harmonic transition-state theory on optB88-vdW//rev-vdW-DF2 run on *SiH2Cl → *SiH2 + *Cl on TaSi2(10-12) (Si-terminated) (remark: the same calculation in rev-vdW-DF2 missed its lab check on barriers) finished: log10 of the forward rate constant in s⁻¹ (200 °C) = 10.7, log10 of the forward rate constant in s⁻¹ (300 °C) = 11.1, log10 of the forward rate constant in s⁻¹ (400 °C) = 11.3, log10 of the backward rate constant in s⁻¹ (300 °C, per site at unit coverages) = 7.2
HSE06 on r2SCAN geometries run on amorphous InGaZnO4, O atom (bonded to 2 In and 1 Zn; 3.64 Å from the defect) at an O vacancy holding one H (charge +1; as H on metal; the missing O was bonded to 3 In and 1 Ga; nearest metals In at 1.9 Å, In at 2.1 Å, Ga at 2.4 Å, In at 2.4 Å and Ga at 3.3 Å) (remark: such values missed their lab check; a learned potential made the glass; includes a lasting rearrangement of the glass) finished: quadrupole coupling C_Q of ¹⁷O = 4.95 MHz
ωB97M-V/SMD//B3LYP-D4 run on OH⁻-mediated Si–Ge bond scission in the SiGe model cluster Si(GeH3)F2-GeH3 in water, explicit solvation by 3 further H2O, 1 mol dm⁻³ etchant, by an associative mechanism (remark: this method missed its lab check; rough, as its top isn't a saddle; ωB97M-V's barriers for Ge and SiGe are far above those from measured etch rates) finished: gas-phase electronic part of the Gibbs energy barrier at 25 °C = -31.6 kJ/mol, continuum solvation part of the Gibbs energy barrier at 25 °C = 7.1 kJ/mol, zero-point part of the Gibbs energy barrier at 25 °C = 9.2 kJ/mol, thermal enthalpy part of the Gibbs energy barrier at 25 °C = -0.4 kJ/mol, entropic (-TΔS) part of the Gibbs energy barrier at 25 °C = 54.9 kJ/mol
r2SCAN on r2SCAN+rVV10 geometries run on bare α-Al2O3(0001), surface Al atom (bonded to 3 O, and to O of the adsorbate; 0.3 Å above the adsorbate-free surface's top heavy atom) beside intact adsorbed EtOH, coverage 0.73 per nm² finished: Bader charge of Al (ground state) = 2.48 e, Bader charge of Al (with the core hole, counting its charge) = 2.97 e
r2SCAN+rVV10 run on free-standing 2H-MoTe2 monolayer with Ru at the Mo site (remark: such values missed their lab check) finished: transition level above valence band (0/-1) = 1.08 eV, transition level below conduction band (0/-1) = 0.09 eV, transition level relative to the vacuum level (0/-1) = -4.00 eV
DD-PBE0 on r2SCAN geometries run on interstitially incorporated Ga in amorphous AlN, in charge state +2, EF = (E_VBM + E_CBM)/2, averaged over the most favourable site per cell (remark: not checked against measurements; a learned potential made the glass; charge or spin leaves the guest in some cells) finished: solution energy (against a free Ga atom) = -0.70 eV
ωB97M-V//r2SCAN+rVV10 run on α-cristobalite SiO2(101) with single silanols (one OH per surface Si) at 4.9 per nm², reaction La-O-H* + HfCl4 → La-O-HfCl3* + HCl (next cycle's ligand exchange; following O-H* + LaCp3 → O-La(C5H5)2* + CpH and then O-La(C5H5)2* + H2O → O-La(C5H5)(OH)* + CpH and then O-La(C5H5)(OH)* + H2O → O-La(OH)2* + CpH; the grafted La is bonded to two O and two OH of the surface), 1.63 nm² surface cell (remark: not checked against measurements; other bonds change too; the reference surface relaxed to a lower form) finished: reaction energy (from the separated reactants to the separated products) = -0.26 eV, reaction energy (from the separated reactants to the adsorbed products, before desorption) = -0.67 eV, desorption energy of the gaseous product = 0.41 eV
r2SCAN+rVV10 run on vacuum-separated HfO2 (011) slab containing 8 cation planes and constructed from the non-centrosymmetric orthorhombic structure (space group Pca2_1), polar axis: c, adsorbed HCl: 1 per face, cell area: 37 Å² (remark: the same calculation in HSE06 missed its lab check; it may have no barrier to the lower form; sensitive to the arrangement of H; only metastable; the k-mesh can miss a band edge) finished: ionisation energy (from the bulk band edge, polarization's positive face) = 7.21 eV, ionisation energy (from the bulk band edge, polarization's negative face) = 9.53 eV
r2SCAN ΔSCF on r2SCAN+rVV10 geometries run on clean (110)-oriented RuAl surface, N atom (bonded to 2 H and C, and to Ru of the surface) of intact adsorbed MeNH2, adsorbed at an areal density of 1.00/nm² (remark: not checked against measurements) finished: core-level N 1s binding-energy shift (relative to N bonded to 2 H and C in gaseous MeNH2, after adding the adsorbate-free surface's work function) = -0.27 eV, initial-state part of the N 1s shift (relative to N bonded to 2 H and C in gaseous MeNH2, after adding the adsorbate-free surface's work function) = 2.79 eV, final-state (screening) part of the N 1s shift (relative to N bonded to 2 H and C in gaseous MeNH2, after adding the adsorbate-free surface's work function) = -3.06 eV
CCSD(T)//PBE0-D3(BJ) run on gas-phase reaction SnH3(OiPr) → SnH2 + iPrOH (remark: not checked against measurements) finished: reaction enthalpy at 298 K = 90.3 kJ/mol
r2SCAN+rVV10 run on bare Ru(0001) slab, reaction [C6H13S]* + Hf(NMe2)4 → NMe2* + [C6H13S]Hf(NMe2)3 (Hf(NMe2)4 = tetrakis(dimethylamido)hafnium) at a full inhibitor layer of hexanethiol (bound by HexSH → C6H13S* + ½ H2; 5.7 per nm²), 1.57 nm² supercell (remark: not checked against measurements; from a constrained structure, not a true saddle) finished: transition-state energy (relative to the separated reactants) = 6.47 eV, activation barrier (from the adsorbed state) = 6.96 eV
DFT (r2SCAN) run on WN (Pm-3m), interstitial Mo (remark: not checked against measurements) finished: solution energy (against bulk Mo) = 0.40 eV
ωB97M-V//ωB97X-D3(BJ) run on dissociative ionization of gaseous SeBr(NH2) into Se(NH2) + Br⁺ + 2 e⁻ by electron impact (remark: not checked against measurements) finished: thermochemical threshold energy at 0 K = 13.70 eV
transition-state theory on optB88-vdW//r2SCAN+rVV10 (no better than guessing on published processes) run on pristine TiN(100) against an amorphous SiO2 surface carrying 4.1 OH groups per nm², initial uptake of tricarbonyl(trimethylenemethane)ruthenium after the inhibitor butanal (100 Pa; a full layer wherever it stays), P_prec = 10 Pa (remark: r2SCAN+rVV10 missed its lab check on sticking probabilities; first steps on ideal surfaces, not a film's selectivity; one patch of a glass that a learned potential made; the reference surface relaxed to a lower form; the slab has a lower form; this approach missed its lab check on selectivity; uptake on TiN(100) is rough) finished: log10 of the uptake rate on TiN(100) over that on SiO2 (150 °C) = -23.4
r2SCAN+rVV10 run on a free-standing (0001) film of 6 cation layers cut from wurtzite (P63mc) AlN, 2×2 cell, with 2 × (F⁻ added on the positive face and H⁺ added on the negative face) per 33 Å² cell (remark: not checked against measurements) finished: change from the bulk in the spacing between cation layers 1 and 2 (counted from the polarization's positive face) = -5.4 %, change from the bulk in the spacing between cation layers 2 and 3 (counted from the polarization's positive face) = -2.0 %, change from the bulk in the spacing between cation layers 3 and 4 (counted from the polarization's positive face) = -2.2 %, change from the bulk in the spacing between cation layers 4 and 5 (counted from the polarization's positive face) = -2.0 %, change from the bulk in the spacing between cation layers 5 and 6 (counted from the polarization's positive face) = -2.9 %
r2SCAN+rVV10 run on one Li atom on free-standing graphene with a single C vacancy, at 6% biaxial tension, where it lands finished: Bader charge of Li = 0.90 e, Hirshfeld moment of Li = 0.09 μB, net spin moment = 3 μB, shortest Li-C distance = 2.13 Å